Formula, Symmetry, Functional, Remark, ρ_ph(295 K) [μΩ cm], "Phonon-limited electron mean free path at 295 K, calculated as ρλ divided by the phonon-limited resistivity [nm]"
A15 Zr3Au, "Pm-3n, cubic", r²SCAN + Boltzmann transport with electron-phonon scattering, this method missed its lab check, 49.1, 2.79